## tetragonal Heusler Pt₂MnGa, transition: Curie
PBE linear response, Monte Carlo results
TC (linear response): 412 K